First-principles data

Compound  System  Theory  Remark  Distance from the Ta solute to the nearest O atom [Å]  Distance from the Ta solute to the nearest Ru atom [Å]  Bader charge on the Ta solute atom [e]  Voronoi volume of the Ta solute [Å^3]
interfacial Ta at coincident Ru(0001)/low-quartz SiO2(0001) (O-terminated)  energetically preferred site, 0.82 nm² of interface per solute atom, 13:4 surface cells matched at 13.9°, mismatch strain of -0.9% and -0.9% taken up by SiO2  r2SCAN  an idealized interface, with no sites tried inside the SiO2; a lower, rearranged form isn't counted  2.03  2.61  1.80  14.0